First-principles data

We ran r2SCAN on a neutral O monovacancy (site 3 of 4) in monazite-type bismuth(III) arsenate (24-atom cell, from the pure elements) (remark: doubtful) and found that its formation energy is 1.82 eV. We ran LDA on a neutral Ru monovacancy in RuNiSi<sub>2</sub> (ruthenium nickel silicide) (space group P2<sub>1</sub>) (32-atom cell, from the pure elements) and found that its formation energy is 2.17 eV. When a neutral Te-on-Bi antisite defect in BiSbSe<sub>2</sub>Te (space group R3m) (35-atom cell, from the pure elements) is calculated with PBE+D3(BJ), the formation energy is 1.46 eV. When a neutral P monovacancy in InAlPSb (space group Pmm2) (32-atom cell, from the pure elements) is calculated with MACE-MPA-0+D3(BJ) (machine-learned potential), the formation energy is 2.02 eV. We ran PBE+D3(BJ) on a neutral Sb vacancy (site 6 of 6) in Sb6SeTe8 (space group P1) (30-atom cell, from the pure elements) (remark: doubtful: it includes the strain energy of another functional's geometry) and found that its formation energy is 2.11 eV. We ran r2SCAN on neutral interstitial H in Sn<sub>2</sub>GeSiO<sub>8</sub> (space group Cmmm) (24-atom cell, from the pure elements) (remark: doubtful: it includes the strain energy of another functional's geometry) and found that its formation energy is 1.60 eV. When the neutral Li self-interstitial in LiCa<sub>4</sub>GaAs<sub>4</sub> (lithium calcium gallium arsenide) (space group Cm) (30-atom cell, from the pure elements) is calculated with PW91 (remark: doubtful: it includes the strain energy of another functional's geometry), the formation energy is -0.47 eV. We ran PBE on a neutral O interstitial in Ru (space group Fm-3m) (27-atom cell, from the pure elements) and found that its formation energy is 0.86 eV. When a neutral Cu monovacancy (site 2 of 3) in Pt-Cu-Al compound PtCu<sub>3</sub>Al<sub>6</sub> (space group P3m1) (30-atom cell, from the pure elements) is calculated with LAK (remark: doubtful: it includes the strain energy of another functional's geometry), the formation energy is 0.43 eV. We ran PBEsol on a neutral Sb monovacancy (site 2 of 2) in antimony tritelluride (Sb<sub>2</sub>Te<sub>3</sub>) (space group Immm) (30-atom cell, Te-rich) and found that its formation energy is 0.03 eV. We ran MACE-MPA-0 (machine-learned potential) on a neutral O monovacancy (next to 2 Ta) in TaAsO<sub>5</sub> (space group P4/nmm) (28-atom cell, from the pure elements) and found that its formation energy is 4.49 eV. We ran PET-OMat-S (machine-learned potential) on a neutral Ag monovacancy in K-Ag-Bi compound K<sub>2</sub>AgBi (space group Cmcm) (32-atom cell, from the pure elements) and found that its formation energy is 0.69 eV.